Simulation summary

Formula & Symmetry & Case & Functional & Remark & Result \\
\hline
baddeleyite (zirconium dioxide) & - & Sr dopant on a Zr site neighboring a Ca dopant on a Zr site & r2SCAN & the host may rearrange around Ca_Zr–Sr_Zr(0) & metastable (0/-) CTL above the VBM 0.85 eV \\
Ba1 S6 Y4 & Cmcm, orthorhombic & (100) surface, terminated by Ba1 S6 Y4 over Ba1 S6 Y4 & r2SCAN & - & surface energy per unit area 0.92 J/m2 \\
Cu1 Te2 Y1 & P3m1, trigonal & Cu vacancy & HSE06 & - & (0/-) CTL above the VBM 0.02 eV; (0/-) CTL below the CBM 1.10 eV \\
strontium gallate (SrGa$_{2}$O$_{4}$) & P2$_{1}$/c, monoclinic & O vacancy, 4e site (0.45, 0.14, 0.47) & r²SCAN with HSE06 band edges & further charges may be stable & (2+/0) CTL above the VBM 2.24 eV; (2+/0) CTL below the CBM 2.29 eV \\
barium tritelluride (BaTe$_{3}$) & P-42$_{1}$m, tetragonal & N dopant on a Te site, 4e position (0.2, 0.7, 0.5), grown under conditions most conducive to this defect & r²SCAN+rVV10 with HSE06 band edges & - & formation energy at the VBM for charge state +1 3.67 eV; formation energy at the VBM for charge state 0 3.88 eV; formation energy at the VBM for charge state -1 4.53 eV \\
C1 O1 Zr6 & P-31c, trigonal & (10-10) surface, terminated by a half layer of Zr$_{4}$O$_{2}$ over Zr$_{4}$C & r2SCAN & - & surface energy per unit area 1.87 J/m2 \\
Ir1 Pt1 Si4 Y2 & Amm2, orthorhombic & (011) surface, terminated by Y over Si and Ir & r2SCAN & - & workfunction 3.35 eV \\
Co1 Si1 Zr1 & Pnma, orthorhombic & (001) surface, terminated by Zr over Si & r2SCAN & - & perpendicular relaxation of the outermost zirconium atoms away from the slab's central plane -0.21 Å \\
Ti3Si0.5Ge0.5C2 & P63/mmc & random alloy & r2SCAN & - & volume per atom 12.1 Å³ per atom \\
Ba3 P2 Se8 & P2$_{1}$/c, monoclinic & O dopant on a Se site, 4e position (0.12, 0.55, 0.15), grown under conditions most conducive to this defect & r²SCAN+rVV10 with HSE06 band edges & - & formation energy at the VBM for charge state 0 0.39 eV \\
TaSiAs & P4/nmm & (100) surface, ending in TaSiAs over TaSiAs & r2SCAN & - & surface energy per unit area 2.02 J/m2 \\
zinc-blende ZnS & F-43m, cubic & vacancy-assisted diffusion of substitutional Sc on Zn sites, 1- charge state & r2SCAN & - & E$_{mig}$ for 3D diffusion 1.41 eV; highest saddle-point energy for solute jumps 0.46 eV \\
barium dititanate (BaTi$_{2}$O$_{5}$) & Pnma, orthorhombic & O vacancy, Wyckoff position 4c at (0.27, 0.25, 0.72), growth conditions giving the defect its lowest formation energy & r²SCAN with HSE06 band edges & further charges may be stable & formation energy for E$_{F}$ in the middle of the band gap -1.31 eV \\
beta-silicon nitride & - & C dopant on a Si site neighboring a B dopant on a Si site & HSE06 & shallow levels aren't counted & highest charge state in which the defect is stable 1 e \\
ZrSnF6 & P2/c & Nb on Zr's site & HSE06 & - & (+/0) CTL above the VBM 2.29 eV; (+/0) CTL below the CBM 2.74 eV; (0/-) CTL above the VBM 3.76 eV; (0/-) CTL below the CBM 1.27 eV \\
Ba1 Cr1 O7 P2 & P-1, triclinic & (010) surface, terminated by 2 O over Cr, from the bulk band edges & HSE06 & - & CBM depth below vacuum 1.01 eV \\
Ba4 La2 O12 Ru1 Sb1 & C2/m, monoclinic & neutral Ba vacancy, 4i site at (0.37, 0, 0.12), Ba-rich conditions & r2SCAN & - & formation energy before relaxation 9.19 eV; total moment difference (final − initial) 0.0 μ_B \\
Bi2O2Se & C2/c & interstitial H & r²SCAN+rVV10 with HSE06 band edges & - & (+/0) CTL above the VBM 1.61 eV; (+/0) CTL below the CBM 0.00 eV \\
Be1 Cd1 Ge2 P4 & I-4, tetragonal & Ge antisite on the Cd site & HSE06 & further charges may be stable & (2+/+) CTL above the VBM 1.30 eV; (2+/+) CTL below the CBM 0.42 eV; (+/0) CTL above the VBM 1.47 eV; (+/0) CTL below the CBM 0.25 eV \\
Mg3 O2 Sc9 & P-3m1, trigonal & (10-10) surface, terminated by ScMg over 2 Sc and, on the other side, terminated by 2 Sc over ScMgO, 2 Sc and ScMgO & r2SCAN & - & avg. surface energy γ$_{s}$ 1.35 J/m2; isotropic part of the mean tensile surface stress 0.6 N/m \\
Ag1 O24 P6 Ti4 & P-1, triclinic & (001) surface, terminated by Ti (out of TiO$_{2}$) over 2 O (out of TiO$_{2}$) and O & r2SCAN & - & E − E$_{VBM}$ of occupied surface states 0.28 eV; mean of the two principal surface stresses (tension positive) -0.8 N/m \\
InAlN2 & I-42d & Al vacancy & HSE06 & - & (0/-) CTL above the VBM 2.05 eV; (0/-) CTL below the CBM 0.49 eV; (-/2-) CTL above the VBM 2.12 eV; (-/2-) CTL below the CBM 0.41 eV \\
O8 P2 W1 & C2/m, monoclinic & neutral O vacancy, 4i site at (0.24, 0, 0.88), O-rich conditions & r²SCAN+rVV10 & - & formation energy before relaxation 3.92 eV; total moment difference (final − initial) 0.0 μ_B \\
Hf1 O8 Zr3 & P1, triclinic & interstitial Hf & r²SCAN with HSE06 band edges & further charges may be stable & (4+/2+) CTL above the VBM 3.67 eV; (4+/2+) CTL below the CBM 1.87 eV; (2+/+) CTL above the VBM 4.00 eV; (2+/+) CTL below the CBM 1.54 eV; (+/0) CTL above the VBM 4.16 eV; (+/0) CTL below the CBM 1.38 eV \\